Computed values

Crystal; Theory; Remark; Result
a single Au adatom on Pt(111) under 3% of biaxial compression; transition-state theory on r2SCAN+rVV10; "not checked against measurements; the adatom is partly embedded, or the surface buckles under it; probably depends on the cell's size; the program warned about an electronic state; the prefactor is assumed, and may be tenfold off"; "jump rate per path along the easiest diffusion direction at 25 °C 1.8e+10 s⁻¹; jump rate per path along the easiest diffusion direction at 100 °C 7.3e+10 s⁻¹; jump rate per path along the easiest diffusion direction at 250 °C 3.9e+11 s⁻¹"
a single W adatom on two layers of pseudomorphic Pd on Ru(0001); transition-state theory on r2SCAN+rVV10; "not checked against measurements; the added element's arrangement is assumed; the prefactor is assumed, and may be tenfold off"; "jump rate per path along the easiest diffusion direction at 25 °C 3.4e+10 s⁻¹; jump rate per path along the easiest diffusion direction at 100 °C 1.2e+11 s⁻¹"
lone B ad-atom on Rh(110); transition-state theory on RPBE with PBEsol's prefactor; the same calculation in r2SCAN+rVV10 missed its lab check on barriers; "jump rate per path along the easiest diffusion direction at 25 °C 270000 s⁻¹; jump rate per path along the easiest diffusion direction at 100 °C 9.2e+06 s⁻¹; jump rate per path along the easiest diffusion direction at 250 °C 5.1e+08 s⁻¹; jump rate per path along the easiest diffusion direction at 400 °C 4.8e+09 s⁻¹"